Simulation summary

r2SCAN shifted to the HSE06 gap + spin-orbit coupling run on RbK₄I₅ in I4/mmm, tetragonal finished: direct optical absorption onset E_onset at 1 μm⁻¹ = 4.70 eV, theoretical blueshift of the absorption onset from the bandgap = 0.02 eV, direct optical absorption onset E_onset at 10 μm⁻¹ = 5.68 eV, 589 nm absorption coefficient due to k-conserving transitions = 0.00 per μm, ideal solar cell efficiency for a 0.5 μm thick absorber with direct absorption only = 0.0 %
r2SCAN+rVV10 shifted to the HSE06 gap run on C₁₀H₈BrN in P2₁/c, monoclinic finished: direct optical absorption onset E_onset at 1 μm⁻¹ = 3.03 eV, theoretical blueshift of the absorption onset from the bandgap = 0.00 eV, direct optical absorption onset E_onset at 10 μm⁻¹ = 3.32 eV, 589 nm absorption coefficient due to k-conserving transitions = 0.00 per μm, ideal solar cell efficiency for a 0.5 μm thick absorber with direct absorption only = 4.2 %